Simulation summary

Within transition-state theory with Eckart tunneling on PW6B95-D3(BJ)//ωB97X-D3(BJ), the gas-phase oxidative-addition pathway from Rh(CH2CHCH2)(CO) + CH3CH2I to Rh(CH2CHCH2)(C2H5)I(CO) (remark: the same calculation in ωB97M-V missed its lab check on rates; overstated, as the saddle lies below the reactants; may be far slower at low pressure; backside and radical paths weren't searched) is found to have a log₁₀ of the second-order rate constant (cm³ molecule⁻¹ s⁻¹) in the infinite-pressure limit at 100 °C of -11.8, a log₁₀ of the second-order rate constant (cm³ molecule⁻¹ s⁻¹) in the infinite-pressure limit at 200 °C of -12.6, a log₁₀ of the second-order rate constant (cm³ molecule⁻¹ s⁻¹) in the infinite-pressure limit at 300 °C of -13.1 and a log₁₀ of the second-order rate constant (cm³ molecule⁻¹ s⁻¹) in the infinite-pressure limit at 400 °C of -13.5.